| formula | symmetry | system | functional | remark | result |
|---|---|---|---|---|---|
| defect complex of N_O and F near the interface of amorphous Al2O3 on amorphous InGaZnO4 | - | z = 2.5 Å into amorphous InGaZnO4, with z = 0 at interface 1 | HSE06 | one site in one model | total spin magnetic moment (q = +2) 2 μB; maximum Hirshfeld spin moment on a single atom (N), charge state +2 0.95 μB |
| α-cristobalite SiO2(101), θ(F) = 4.9 nm⁻² | - | ligand transfer F* + Al(CH3)3 → CH3* + AlF(CH3)2, which hands CH3 to a top Si atom (originally bonded to 3 O and 1 F), in-plane supercell area: 1.63 nm2 | ωB97M-V//r2SCAN+rVV10 with a CCSD(T) cluster correction | not checked against measurements | adsorption energy of the unreacted molecule (negative = exothermic) -0.46 eV; overall reaction energy, separated reactants to separated products -0.74 eV; ΔE_rxn (separated reactants → adsorbed products, before desorption) -1.40 eV; energy to desorb the gaseous product 0.66 eV |
| free-standing (101) slab of polar orthorhombic (Pca21) HfO2 with 8 cation layers | - | polar axis c, with 1 × (3 O replaced by 2 N) on each face per 36 Å² cell, faces named by its polarization as cut | r2SCAN+rVV10 | not checked against measurements; the film left that phase as it relaxed, and what it became depends on the search | slab excess energy over the bulk crystal and isolated NH3 and H2O at 0 K, divided by the combined area of both faces 4.156 J/m2; E_form referenced to monoclinic P21/c bulk and free molecular NH3 and H2O at 0 K 1224.8 meV per cation; energy to replace 3 O of the bare film with 2 N, using NH3 and producing H2O (negative if favored) 4.057 eV; E_vac(P+ face) − E_vac(P− face) 0.01 eV |
| dissociation of adsorbed Nb(CO)4 into adsorbed Nb(CO)3 and CO on the Si-terminated NbSi2(10-12) surface | - | - | rev-vdW-DF2 | this method missed its lab check; the surface itself rearranges | E_TS − E_IS, with the adsorbed reactant as initial state 0.61 eV |
| initially bare Al(111), after adsorbing 29.0 H per nm² | - | 0.83 nm² cell | RPBE//r2SCAN+rVV10 | a rebuilt layer, which a real surface needn't reach; r2SCAN+rVV10 missed its lab check on level shifts | work function (WF) 3.92 eV; ΔΦ relative to the unmodified surface -0.10 eV |
| conversion of the adsorbates Al(CH3CH(CH2)CH3)3Cl and Ta(CH3)3Cl into the adsorbates Al(CH3CH(CH2)CH3)2Cl and Ta(CH3CH(CH2)CH3)(CH3)3Cl on Al3Ta(110) terminated by aluminum | - | - | harmonic transition-state theory on optB88-vdW//rev-vdW-DF2 | the same calculation in rev-vdW-DF2 missed its lab check on barriers | log10 k_fwd (s⁻¹ per site, unit coverages) at 200 °C -15.0; log10 k_fwd (s⁻¹ per site, unit coverages) at 300 °C -10.4; log10 k_fwd (s⁻¹ per site, unit coverages) at 400 °C -7.1 |
| the gas-phase dissociation RuOBr3⁻ → RuBr3⁻ + O | - | - | ωB97M-V//ωB97X-D3(BJ) | not checked against measurements; unsure, as CCSD(T) disagrees | dissociation energy at 0 K 4.10 eV |
| monoclinic Ga2O3 | - | gallium-site vacancy, at the Ga site with 4 O neighbors (average distance 1.84 Å), spin moment 2 μB in the +1 charge state and 1 μB in the 0 charge state | HISS | the same atoms are lower as another defect; one charge is never the lowest (negative U); the host also self-traps holes; such values missed their lab check | vertical emission energy for radiative hole capture at charge state 0 0.90 eV; vertical optical ionization energy, hole to the valence band, initial charge state +1 3.88 eV |
| anatase (TiO2) | - | oxygen-site vacancy, charge +2, atom: O with 3 Ti at 1.83 to 2.05 Å, 2.4 Å from the defect | r2SCAN ΔSCF | such values missed their lab check | binding-energy shift of the O 1s photoemission peak from its position in the defect-free material 0.75 eV; initial-state contribution to the O 1s core-level shift relative to the perfect crystal 0.61 eV; final-state term of the O 1s CLS (referenced to the defect-free bulk) 0.14 eV |
| perovskite SrZrO3 | - | stress-free, space group Pnma, pseudocubic axes a ≤ b ≤ c, single domain at 0 K and fixed strain | PBEsol | - | smallest principal component of the static permittivity tensor 35.0; second-largest principal static dielectric constant 37.3; largest principal static dielectric constant 39.5 |
| wurtzite GaN doped with Ti (18.8% of cation sites), charge-compensated by cation vacancies (6.25% of cation sites) | - | zero pressure, one Ga36Ti9N48 SQS | r2SCAN | not checked against measurements | static dielectric constant perpendicular to c at fixed strain 10.62; static dielectric constant parallel to c at constant strain, ε_∥^S 12.70 |
| O in place of one Ti atom 2.8 Å below the Si/Ti-terminated C54-TiSi2(131) surface | - | axes a < b < c, O relaxes off the site | rev-vdW-DF2 | - | O z-coordinate relative to the top atoms of the clean slab (positive towards vacuum) -2.14 Å; O displacement from the ideal lattice site 1.39 Å; shortest d(O–Si) 1.77 Å; shortest d(O–Ti) 2.00 Å; partial charge on O from Bader analysis -1.55 e; maximum host-atom displacement 0.35 Å |
| amorphous In-Ga-Zn oxide (In:Ga:Zn = 2:2:1) | - | In atom (bonded to 6 O at 2.07 to 2.44 Å), defect-free, quenched sample 4 | r2SCAN with semicore states | such values missed their lab check, which had only other elements; a learned potential made the glass | nuclear quadrupole interaction constant C_Q(¹¹⁵In) 401 MHz |
| 2H-MoS2 | #194 | boron in an interstitial position | r2SCAN+rVV10 with HSE06 band edges | a lower state may be missing; a charge may not be stable; a further charge may be stable | highest stable defect charge state 3 e; lower end of the stable charge-state range -2 e |
| the gas-phase dissociative ionization e⁻ + In(CH2tBu)Cl2 → In(CH2tBu)Cl + Cl⁺ + 2 e⁻ | - | - | B2GP-PLYP-D3(BJ)//ωB97X-D3(BJ) | not checked against measurements | thermochemical threshold at 0 K 16.78 eV |
| amorphous Ta2O5 surface bearing 4.7 OH groups per nm² | - | reaction [C2H5O]* + MoCl5 → Cl* + [C2H5O]MoCl4 at a full inhibitor layer of ethanol (bound by EtOH + OH* → C2H5O* + H2O; 4.7 per nm²), 1.27 nm² periodic slab model | r2SCAN+rVV10 | not checked against measurements; a higher saddle may lie on the way; from a constrained structure, not a true saddle; one patch of a glass that a learned potential made; the products lie above the transition state; the slab has a lower form; the top may be a constrained point on the way into the layer | transition-state energy relative to the separated reactants -0.42 eV |